{"compound": "KMgBiCl6", "space_group": "P312", "method": "PBEsol+D3", "hole effective mass mh* harmonically averaged over directions [m0]": 3.283}
{"compound": "ordered Mg0.4Cd0.4Hg0.2Se0.2Te0.8", "space_group": "Cm", "method": "DFT (PBEsol)", "hole effective mass mh* harmonically averaged over directions [m0]": 0.199, "largest normal-mode wavenumber at the simulation cell's Brillouin-zone center [cm^-1]": 277.1, "energy of mixing ΔE_mix (reference states: Cd4HgSeTe4 and Mg4HgSeTe4, both in space group Imm2) [meV atom⁻¹]": 2.162}
{"compound": "Sc8S5O7", "space_group": "C2", "method": "DFT (PBEsol)", "hole effective mass mh* harmonically averaged over directions [m0]": 0.727}
{"compound": "LiNbIrIn", "space_group": "F-43m", "method": "DFT (PBEsol)", "hole effective mass mh* harmonically averaged over directions [m0]": 0.250, "GH [GPa]": 76.26, "polycrystalline Young's modulus (Hill) [GPa]": 199.0, "elastic modulus C11 [GPa]": 234.3, "elastic modulus C12 [GPa]": 137.8}
{"compound": "Cs6H4IBr", "space_group": "C2/m", "method": "DFT (r2SCAN)", "remark": "doubtful", "hole effective mass mh* harmonically averaged over directions [m0]": 1.531}
{"compound": "CdHe2SnF6", "space_group": "Fm-3m", "method": "DFT (r2SCAN)", "remark": "doubtful", "hole effective mass mh* harmonically averaged over directions [m0]": 1.015}
{"compound": "ordered Mg0.25Zn0.75Se0.5S0.25Te0.25", "space_group": "Cm", "method": "PBEsol+D3", "hole effective mass mh* harmonically averaged over directions [m0]": 0.280}
{"compound": "ordered Ga0.2Al0.8N", "space_group": "I4/m", "method": "rSCAN", "hole effective mass mh* harmonically averaged over directions [m0]": 0.585}
{"compound": "ordered Cd0.75Zn0.25Se0.25Te0.75", "space_group": "R3m", "method": "DFT (PBEsol)", "hole effective mass mh* harmonically averaged over directions [m0]": 0.141, "GH [GPa]": 16.00, "polycrystalline Young's modulus (Hill) [GPa]": 42.92, "elastic modulus C11 [GPa]": 69.73, "elastic modulus C12 [GPa]": 33.29}
{"compound": "Hg4Zn2S3Se3", "space_group": "P3m1", "method": "MGGAC", "hole effective mass mh* harmonically averaged over directions [m0]": 0.326}
{"compound": "RbKAlF5", "space_group": "Pmmm", "method": "vdW-DF3-opt2", "remark": "doubtful", "hole effective mass mh* harmonically averaged over directions [m0]": 4.316}
{"compound": "YAgSe2", "space_group": "C2/m", "method": "DFT (PBEsol)", "hole effective mass mh* harmonically averaged over directions [m0]": 0.324, "GH [GPa]": 19.94, "polycrystalline Young's modulus (Hill) [GPa]": 52.45, "largest normal-mode wavenumber at the simulation cell's Brillouin-zone center [cm^-1]": 201.7, "Voigt-Reuss-Hill Poisson ratio ν_VRH": 0.315, "longitudinal wave speed cL in a polycrystal [km/s]": 3.530}
{"compound": "Pb3Bi2Te6", "space_group": "R-3m", "method": "r2SCAN+rVV10", "hole effective mass mh* harmonically averaged over directions [m0]": 0.153}
{"compound": "Li2AlBS4", "space_group": "I-4", "method": "WC", "hole effective mass mh* harmonically averaged over directions [m0]": 0.573}
{"compound": "BaHfSiO5", "space_group": "C2/c", "method": "DFT (r2SCAN)", "remark": "doubtful: two programs disagree under PBEsol", "hole effective mass mh* harmonically averaged over directions [m0]": 1.526}
{"compound": "SrNa6F8", "space_group": "R-3", "method": "DFT (r2SCAN)", "remark": "doubtful", "hole effective mass mh* harmonically averaged over directions [m0]": 2.780}
{"compound": "Y4Lu2WO12", "space_group": "P-1", "method": "DFT (PBEsol)", "remark": "doubtful", "hole effective mass mh* harmonically averaged over directions [m0]": 2.115}
{"compound": "LiHfNO", "space_group": "Pmmn", "method": "DFT (PBEsol)", "remark": "doubtful", "hole effective mass mh* harmonically averaged over directions [m0]": 0.427}
{"compound": "MgZn2As2", "space_group": "P-3m1", "method": "TM", "remark": "doubtful: the cell isn't fully relaxed", "hole effective mass mh* harmonically averaged over directions [m0]": 0.214}
{"compound": "Cs3InP2", "space_group": "Ibam", "method": "HLE17", "remark": "doubtful", "hole effective mass mh* harmonically averaged over directions [m0]": 1.894}
{"compound": "Li4CuPBrCl", "space_group": "Imm2", "method": "optPBE-vdW", "hole effective mass mh* harmonically averaged over directions [m0]": 0.969}
{"compound": "TiRuAl2", "space_group": "F-43m", "method": "GLLB-SC", "hole effective mass mh* harmonically averaged over directions [m0]": 0.630}
{"compound": "SnHgSe2", "space_group": "R3m", "method": "rVV10", "hole effective mass mh* harmonically averaged over directions [m0]": 0.525}
{"compound": "YHSSe", "space_group": "P21/m", "method": "DFT-LDA", "hole effective mass mh* harmonically averaged over directions [m0]": 0.496}
{"compound": "KNa2BiO4", "space_group": "I-42m", "method": "HLE17", "hole effective mass mh* harmonically averaged over directions [m0]": 2.323}
{"compound": "Rb2CdF4", "space_group": "I4/mmm", "method": "DFT (PBEsol)", "hole effective mass mh* harmonically averaged over directions [m0]": 0.973, "GH [GPa]": 16.50, "polycrystalline Young's modulus (Hill) [GPa]": 43.68, "elastic modulus C11 [GPa]": 78.80, "elastic modulus C12 [GPa]": 17.64}
{"compound": "CsIrO2", "space_group": "P-3m1", "method": "AK13", "remark": "doubtful", "hole effective mass mh* harmonically averaged over directions [m0]": 1.647}
{"compound": "NaSr2AcTe4", "space_group": "P2/m", "method": "MS-B86bl", "hole effective mass mh* harmonically averaged over directions [m0]": 0.602}
{"compound": "ordered MgSe0.4Te0.6", "space_group": "R3m", "method": "DFT-LDA", "hole effective mass mh* harmonically averaged over directions [m0]": 0.514}
{"compound": "Sr2BiSbO6", "space_group": "C2/m", "method": "r2SCAN+D4", "hole effective mass mh* harmonically averaged over directions [m0]": 1.004, "largest normal-mode wavenumber at the simulation cell's Brillouin-zone center [cm^-1]": 688.5}
{"compound": "CdSnCl6", "space_group": "R-3", "method": "hybrid DFT (HSE06)", "remark": "doubtful", "hole effective mass mh* harmonically averaged over directions [m0]": 1.817}
{"compound": "LiBaP", "space_group": "P4/nmm", "method": "DFT (r2SCAN)", "hole effective mass mh* harmonically averaged over directions [m0]": 0.289}